Calculated properties

We ran PBEsol+DMFT on the (101) surface of MgTi in P4/nmm (8.2 Å film) and found that its calculated band gap is 0.00 eV.
When the (11-20) surface of PdNiF6 in R-3 (7.4 Å film) is calculated with HISS, the electron affinity (EA) is 7.21 eV.
When monoclinic CsCu2Cl2I in P21/m is calculated with PBEsol, the V/N is 27.7 Å3/atom.
When Te substituting for Cl in Cs2TaClBr5 in I4mm (1 in 4) is calculated with r2SCAN, the cell parameter a is 7.674 Å, the cell parameter along the c axis is 10.86 Å, the d_avg (doped site to nearest atom) is 2.560 Å and the relative change in volume per atom is 1.832 %.
We ran SOGGA on a neutral Au vacancy in Ca2Au3Zn6 in P31m (33-atom cell, from the pure elements) (remark: doubtful: it includes the strain energy of another functional's geometry) and found that its formation energy is 1.51 eV.
When tetragonal Hf5TaFe4 in P4/mmm is calculated with HSE06, the density of electronic states g(E) within roughly 0.2 eV on either side of the Fermi level is 0.311 states/eV per atom.
When substitutional molybdenum on the tantalum site (site 2 of 2) in triclinic Ta3Ti2VC6 in P-1 (1 of 6 replaced) is calculated with r2SCAN, the cell parameter a is 3.093 Å, the b-axis length is 5.340 Å, the cell parameter along the c axis is 8.141 Å, the mean dopant-site bond length (CN = 6) is 2.194 Å and the relative change in volume per atom is -0.730 %.
When a (110)-oriented tetragonal ScHfRhZn surface in P4mm (4.6 Å thin film) is calculated with optPBE-vdW, the density of electronic states g(E) within roughly 0.2 eV on either side of the Fermi level is 1.061 states/eV per atom.
When a (010)-oriented orthorhombic WMoGe4 surface in Cmmm (8.2 Å thin film) is calculated with r²SCAN+SOC, the γ_surf is 1.55 J/m².
When hexagonal Ta2Nb5N7 in P-6m2 is calculated with r2SCAN, the E_f is -1.34 eV per atom.
When tetragonal Ga2Se2Te in I41md is calculated with PET-MAD-S 1.6 (machine-learned potential), the bulk elastic modulus is 26 GPa.
When the (10-10) surface plane of trigonal KCrS2 (potassium chromium disulfide) in P-3m1 (12.4 Å thin film) is calculated with HSE06, the net magnetic moment μ is 0.75 μB per atom.